Computed values

r2SCAN meta-GGA run on MnPd2 (C2/m, no. 12) (remark: not the ground state) finished: energy of formation = -0.43 eV/atom
rVV10 run on Ba2CuZn (R3m, no. 160) finished: energy of formation = -0.17 eV/atom
PET-OMat-S (machine-learned potential) run on La2AsSe (P4/mmm, no. 123) finished: energy of formation = -1.83 eV/atom
DFT-LDA run on CsInS2 (I-4m2, no. 119) finished: energy of formation = -1.15 eV/atom
r2SCAN meta-GGA run on CuNiSb2 (P-3m1, no. 164) finished: energy of formation = -0.13 eV/atom
HSE06 hybrid DFT run on GaAl3P3Sb (Amm2) finished: energy of formation = -0.52 eV/atom
DFT-LDA run on ordered Zn0.75Cd0.25S0.25Se0.25Te0.5 (Cm, no. 8) finished: energy of formation = -0.54 eV/atom
WC run on Ru2NiAl3 (Cmmm, no. 65) (remark: doubtful: it includes the strain energy of another functional's geometry) finished: energy of formation = -0.71 eV/atom
DFT-LDA run on Rh2PtGa (P4/mmm, no. 123) (remark: doubtful: it includes the strain energy of another functional's geometry) finished: energy of formation = -0.32 eV/atom
MACE-MPA-0 (machine-learned potential) run on ordered InAs0.25Sb0.75 (R3m, no. 160) finished: energy of formation = -0.14 eV/atom
PET-OMAD-S (machine-learned potential) run on CsLiTeBr5Cl (P1, no. 1) finished: energy of formation = -1.12 eV/atom
GGA-PBEsol run on TiCo2Pt (P4/mmm, no. 123) finished: energy of formation = -0.54 eV/atom
HSE06 hybrid DFT run on FeCuB2 (Imm2, no. 44) (remark: doubtful: a missing or small moment may come from starting with too little spin, or none) finished: energy of formation = 0.65 eV/atom
r2SCAN+rVV10 run on PoTeSe4 (P2/m, no. 10) finished: energy of formation = -0.07 eV/atom
OFR2 run on BaAg5 (P6/mmm) finished: energy of formation = -0.16 eV/atom
r2SCAN-L run on PtLiZn (I4mm) finished: energy of formation = -0.51 eV/atom